DFT results

ScAlO3 perovskite (Pnma) | r2SCAN | slope of the VB edge energy vs. temperature at T = 300 K in a fixed cell: 0.23 meV/K | zero-point renormalization of the valence band maximum at fixed lattice parameters: 285 meV | phonon-induced shift of the valence band top at T = 300 K in a fixed cell: 315 meV
CaCu2S2 (P-3m1) | r2SCAN | conduction band edge slope dE_c/dT at 300 K with fixed lattice parameters: -0.01 meV/K | zero-point renormalization of the conduction band minimum at fixed lattice parameters: -31 meV | electron–phonon renormalisation of the conduction band minimum at 300 K with fixed lattice parameters: -23 meV